First-principles data

Measurements on Si3N4 (amorphous) find a band gap of 5.0 eV (stoichiometric). According to HSE06+D3(BJ), willemite-II Si3N4 (I-43d) has a theoretical largest energy gap near the Fermi level of 5.534 eV and a theoretical electronic gap between occupied and empty levels of 5.534 eV.

At the HSE06 level, In at the Ge position (site 2 of 3) in monoclinic ordered Si1.5Ge1.5N4 (Pm, no. 6) (1 in 6) shows a theoretical largest energy gap near the Fermi level of 3.609 eV and a theoretical electronic gap between occupied and empty levels of 0.000 eV.